r2SCAN predicts that an O vacancy filled by one H in amorphous In-Ga-Mg oxide, In:Ga:Mg atomic ratio 1:1:1 (remark: a learned potential made the glass; not checked against measurements; leaves out levels buried in the valence band; some of its traps are shallow in r2SCAN, and may ionise in a larger cell) has a standard deviation over sites of the filled Kohn-Sham defect level (charge -1) of 0.22 eV.